DFT results

Task: estimate the HLE17 result for the Te_S defect (site 1 of 3) in a sheet of Pt2S3Se (x_Te = 5.56%) (remark: doubtful).
Answer: ionization potential 7.34 eV

Q: What does r2SCAN give for HfZrMoZn(110) surface [P4mm] (film 9.5 angstroms in thickness)?
A: The work function is 4.36 eV.

Task: estimate the PET-OMat-S (machine-learned potential) result for TaW2 [C2/m].
Answer: formation energy -0.09 eV/atom

Q: What does vdW-DF3-opt2 give for HfZrCu3(010) surface [Cmcm] (film 12.6 angstroms in thickness)?
A: The work function is 3.70 eV.

Task: estimate the PET-OMAD-S (machine-learned potential) result for the C_i⁰ defect in TaV2W3 [P4/mmm] (24 atoms per supercell, pure elements as reference).
Answer: formation energy -0.19 eV

Q: What does PET-MAD-S 1.6 (machine-learned potential) give for Ba2MgSn6(10-10) surface [P-3m1] (film 6.0 angstroms in thickness)?
A: The surface energy is 0.40 J/m2.

Q: What does PBEsol give for NiSn4(100) surface [P4/nbm] (film 12.5 angstroms in thickness)?
A: The density of states within about 0.2 eV of the Fermi level is 0.544 states/eV per atom.

Task: estimate the optB88-vdW result for Pd7CuAs2(100) surface [I4/mmm] (film 5.9 angstroms in thickness) (remark: doubtful: it includes the strain energy of another functional's geometry).
Answer: surface energy 1.31 J/m2

Task: estimate the r2SCAN result for the (001) surface of Cd3O2Cl2 [P21/c] (8.9 Å film).
Answer: mean distance to the nearest neighbour 2.253 Å, distance between the film's outermost nuclei 8.671 Å and shortest distance between two atoms 2.041 Å

Task: estimate the TM result for the Zn_Mg defect in MgHf2Zr [P4mm] (1-in-9 replacement) (remark: doubtful: it includes the strain energy of another functional's geometry).
Answer: substitution energy -0.24 eV

Task: estimate the r2SCAN result for Zr6N5O(010) surface [C2/m] (film 4.8 angstroms in thickness).
Answer: surface energy 3.11 J/m2

Q: What does r2SCAN+D3(BJ) give for a neutral S vacancy (next to 1 Cd and 3 Zn) in Cd3Zn5S2Te6 [Cm] (32-atom cell, from the pure elements)?
A: The formation energy is 3.37 eV.